Calculated properties

With DFT (PBEsol), we obtain for PdRhY2 (#225) an EPC constant λ of 0.224 and an electron mean free path at 300 K of 13.71 nm. With r2SCAN meta-GGA, we obtain for B20 AlPd an EPC constant λ of 0.209 and an electron mean free path at 300 K of 15.30 nm. With DFT (PBEsol), we obtain for Y2Cu2Zn (Immm) (on the lattice of Y2Pt2Zn) an EPC constant λ of 0.668 and an electron mean free path at 300 K of 3.242 nm. With r2SCAN meta-GGA, we obtain for AuPdPtMg (#47) an EPC constant λ of 0.251 and an electron mean free path at 300 K of 17.00 nm.